According to HSE06 hybrid DFT, ordered Cd0.4Hg0.6S (R3m, #160) (-2.4% uniaxial deformation along [1-100]) has a mean transverse normal strain of 0.863 %.
At the r2SCAN meta-GGA level, ordered Ga0.4Al0.6P (R3m, #160) (+1.2% uniaxial deformation along [11-20]) shows a mean transverse normal strain of -0.279 %.
According to r2SCAN meta-GGA, LaLi3Al2 (P6/mmm, #191) (-0.5% uniaxial deformation along [11-20]) has a mean transverse normal strain of 2.318 %.
At the DFT (PBEsol) level, GdCuSTe (R-3m) (+0.5% uniaxial strain along [0001]) shows a mean transverse normal strain of -0.175 %.
According to r2SCAN meta-GGA, delta-tungsten mononitride (+4.5% uniaxial deformation along [0001]) has a mean transverse normal strain of -1.292 %.
According to r2SCAN meta-GGA, ordered Cd0.875Hg0.125S0.875Se0.125 (R3m, #160) (+2% uniaxial deformation along [0001]) has a mean transverse normal strain of -0.629 %.
At the r2SCAN+rVV10 level, Cu2CrSe4 (I-42m) (-1% uniaxial strain along [001]) shows a mean transverse normal strain of 0.118 %.
According to DFT (PBEsol), Nb6Co7 μ phase (+1% uniaxial deformation along [0001]) has a mean transverse normal strain of -0.303 %.
According to HSE06 hybrid DFT, Ba2ZrS2Te2 (I4/mmm, #139) (+3% uniaxial deformation along [001]) has a mean transverse normal strain of -0.325 %.
At the r2SCAN meta-GGA level, ZrRuSi (P-62m, #189) (+3% uniaxial deformation along [11-20]) shows a mean transverse normal strain of -0.831 %.
According to r2SCAN meta-GGA, Zr5BSn3 (P63/mcm, #193) (+1% uniaxial deformation along [1-100]) has a mean transverse normal strain of -0.224 %.
At the r2SCAN meta-GGA level, Pd9CuSn2 (P4/mmm, #123) (-1% uniaxial deformation along [110]) shows a mean transverse normal strain of 0.394 %.